According to DFT (LDA), polar orthorhombic HfO₂ (space group 29) with a cation-site Ti fraction of 6.25% ((111) film at -3% biaxial strain, one quasi-random Hf30Ti2O64 cell, lowest unconstrained path found for polarization reversal in 32 formula units) (remark: not checked against measurements; the path passes a structure below both polar states) has an energy barrier for polarization reversal of 16.5 meV per formula unit.
At the DFT-HSE06 level, interstitial oxygen (Oᵢ) diffusion in zinc blende ZnS (F4̄3m) (path: the lowest for long-range travel, charge 0) (remark: not checked against measurements) shows an Em of 1.69 eV, a ΔVm (> 0 if the migration barrier rises under compression) of -0.2 Å3, a dE_m/dε for in-plane biaxial strain, (001) plane (ε > 0 in tension, min. over orientations) of -21 meV/%, a dE_m/dε for in-plane biaxial strain, (001) plane (ε > 0 in tension, max. over orientations) of 44 meV/%, a minimum strain derivative of the migration barrier over orientations, uniaxial stress along [110] (tensile strain positive) of -10 meV/% and a max. dE_m/dε over orientations (uniaxial stress ∥ [110], tensile ε > 0) of 27 meV/%.
According to DFT-PBEsol, the Σ7 (321)[-111] symmetric tilt grain boundary in fcc Al (pulled along its normal at 0 K with the lateral lattice held, 52-site bicrystal 4.9 Å across at its narrowest with boundaries 14 Å apart, 450 eV cutoff, strain counted from the clean bicrystal's length, tension positive) has an axial stress at an applied strain of 0% of 0.4 GPa, an axial stress at an applied strain of 3% of 3.4 GPa, an axial stress at an applied strain of 6% of 5.4 GPa, an axial stress at an applied strain of 9% of 6.9 GPa, an axial stress at an applied strain of 12% of 8.2 GPa and an axial stress at an applied strain of 15% of 9.0 GPa.
According to RPBE ΔSCF on r2SCAN+rVV10 geometries, an In atom (in ClIn; bonded to Cl, and to 3 Rh of the surface) of reacted InCl3 (split into ClIn (on Rh) and 2 × Cl (on Rh)) on pristine Rh(111) (coverage 1.01 per nm²) (remark: not checked against measurements; other products may be lower) has a shift in In 3d5/2 core ionisation energy (binding energy plus adsorbate-free surface work function) relative to indium attached to 3 Cl in InCl₃ gas of -4.20 eV.